In experiments on LuAlO3 (perovskite, Pnma), the thermal conductivity is 11 W/(m K) (298 K, undoped, average of literature values), the thermal conductivity is 11 W/(m K) (single crystal, 298 K, undoped, approximate average of literature data) and the thermal conductivity is 11 W/(m K) (single crystal, undoped, approximate literature average). r2SCAN predicts that LuAP (LuAlO₃) in R32 has a lowest optical phonon at the zone centre (negative if imaginary) of 141.4 cm⁻¹, a mean lattice thermal conductivity at 300 K of 4.967 W/(m K), a lattice thermal conductivity across the c axis at 300 K of 5.198 W/(m K), a lattice thermal conductivity along the c axis at 300 K of 4.506 W/(m K) and a mean lattice thermal conductivity at 300 K with a single isotope of each element of 4.968 W/(m K).

GFN1-xTB (tight binding) predicts that Ti₃TeO₅ in P31m (remark: doubtful: it relaxed to a cell whose proportions differ from the given one's by over 8%) has a lowest optical phonon at the zone centre (negative if imaginary) of -84.37 cm⁻¹.

r2SCAN predicts that Al2NP in Pmc21 has a lowest optical phonon at the zone centre (negative if imaginary) of 148.3 cm⁻¹, a mean lattice thermal conductivity at 300 K of 62.22 W/(m K) and a mean lattice thermal conductivity at 300 K with a single isotope of each element of 62.23 W/(m K).

r2SCAN gives Ag₃Pd₄ in I4/mmm (with the lattice vectors of Au₄Ag₃) a lowest optical phonon at the zone centre (negative if imaginary) of 39.63 cm⁻¹.

r2SCAN+D3(BJ)-ATM predicts that Th₂NAsO in P3m1 (+1% isotropic strain within the (0001) plane) has a lowest optical phonon at the zone centre (negative if imaginary) of 90.90 cm⁻¹, a mean electronic relative permittivity of 8.557 and a long-wavelength refractive index (mean over directions) of 2.925.

PBEsol gives LuBaO₆I in P312 (under biaxial strain of +3% in the (0001) plane, other dimensions fixed) a lowest optical phonon at the zone centre (negative if imaginary) of 77.48 cm⁻¹.

MACE-MPA-0 (machine-learned potential) predicts that ScGd₃C in Pm-3m (with the lattice vectors of Gd₃ScO) has a lowest optical phonon at the zone centre (negative if imaginary) of 79.93 cm⁻¹.

r2SCAN+rVV10 predicts that Pb₂SrSiCl₂ in Immm has a lowest optical phonon at the zone centre (negative if imaginary) of 38.14 cm⁻¹.

MACE-MPA-0 (machine-learned potential) gives NiCu₂Mo in P4/mmm (with the lattice vectors of MoRu₂Ni) a lowest optical phonon at the zone centre (negative if imaginary) of -69.04 cm⁻¹.

HSE06 gives NiIrZrCd in F-43m a lowest optical phonon at the zone centre (negative if imaginary) of 123.5 cm⁻¹.

PET-OMat-S (machine-learned potential) predicts that ZnPt₂Mo in P4/mmm has a lowest optical phonon at the zone centre (negative if imaginary) of 88.01 cm⁻¹.

PET-OMat-S (machine-learned potential) predicts that CdAgLaP₂ in P3m1 has a lowest optical phonon at the zone centre (negative if imaginary) of 67.59 cm⁻¹.